Simulation summary

Crystal; Symmetry; Functional; Result
tetragonal LaPd5Al2 intermetallic; I4/mmm, #139; DFT-HSE06; bulk modulus 126 GPa
orthorhombic magnesium lead sulfide MgPb4S5; Immm, #71; DFT-PBEsol; volume 24 Å³/atom